Q: What does DFT (PBEsol) give for Pb3CGe2 [Cm]?
A: The density is 8.024 g/cc, the mean nearest-neighbor separation is 2.477 Å, the lattice constant a is 14.18 Å, the lattice parameter b is 4.172 Å, the cell parameter along the c axis is 12.10 Å and the β (conventional cell) is 115.8 degrees.

Q: What does rev-vdW-DF2 give for Co2PBr [P3m1]?
A: The density is 5.255 g/cc, the mean nearest-neighbor separation is 2.227 Å, the lattice constant a is 3.499 Å, the cell parameter along the c axis is 6.816 Å and the first-shell ⟨d⟩ at the Co site is 2.152 Å.